Task: estimate the PBEsol result for Ba2Pd6GaAs [R-3m] (-1% uniaxial strain along [0001]).
Answer: energy relative to the unstrained cell 0.460 meV/atom and uniaxial stress, positive in tension -0.682 GPa

Q: What does HSE06 give for Bi₄SSe₅ [C2/m]?
A: The theoretical smallest direct gap is 0.800 eV.